DFT results

amorphous SiO2 with 4.1 OH per nm², reaction C5H13O3Si* + H* → C5H14O3Si at a full inhibitor layer of trimethoxy(propyl)silane (bound by Si(nPr)(OMe)3 + H* → SiC5H13O2* + CH4O; 2.8 per nm²), 1.45 nm² cell by transition-state theory on HSE06-D3(BJ)//r2SCAN+rVV10 (remark: r2SCAN+rVV10 missed its lab check on layers' densities and losses; a higher saddle may lie on the way; one patch of a glass that a learned potential made; the loss may only thin the layer; the slab has a lower form; with estimated vibrations) → common logarithm of the net per-site reaction rate in s⁻¹ at 150 °C, competition from other reactions ignored -30.1, common logarithm of the net per-site reaction rate in s⁻¹ at 250 °C, competition from other reactions ignored -22.0, common logarithm of the net per-site reaction rate in s⁻¹ at 350 °C, competition from other reactions ignored -16.4, common logarithm of the net per-site reaction rate in s⁻¹ at 450 °C, competition from other reactions ignored -12.4
amorphous Si3N4 with 4.3 NH2 and 4.3 NH per nm², reaction N-H* + Ru(tmm)(CO)3 → N-Ru(CO)3(tmm·H)* (Ru(tmm)(CO)3 = tricarbonyl(trimethylenemethane)ruthenium) at a full inhibitor layer of benzoic acid (bound by PhCOOH + NH2* → C7H5O2* + NH3; 4.3 per nm²), 1.16 nm² cell, gas at 10 Pa by transition-state theory on optB88-vdW//r2SCAN+rVV10 (remark: not checked against measurements; from a constrained structure, not a true saddle; its edge-sharing tetrahedra may be unusually reactive; one patch of a glass that a learned potential made; the final products' energy is unknown; the slab has a lower form; with estimated vibrations) → common logarithm of the net per-site reaction rate in s⁻¹ at 150 °C, competition from other reactions ignored -52.6, common logarithm of the net per-site reaction rate in s⁻¹ at 250 °C, competition from other reactions ignored -42.7, common logarithm of the net per-site reaction rate in s⁻¹ at 350 °C, competition from other reactions ignored -35.9
bare Ru(0001), reaction [C3H7O]* + HfCl4 → Cl* + [C3H7O]HfCl3 at a full inhibitor layer of isopropanol (bound by iPrOH → C3H7O* + ½ H2; 3.8 per nm²), 1.57 nm² cell, gas at 10 Pa by transition-state theory on optB88-vdW//r2SCAN+rVV10 (remark: not checked against measurements; from a constrained structure, not a true saddle; the separated products may be too high; the top may be a constrained point on the way into the layer; with estimated vibrations) → common logarithm of the net per-site reaction rate in s⁻¹ at 150 °C, competition from other reactions ignored -3.2, common logarithm of the net per-site reaction rate in s⁻¹ at 250 °C, competition from other reactions ignored -2.7, common logarithm of the net per-site reaction rate in s⁻¹ at 350 °C, competition from other reactions ignored -2.4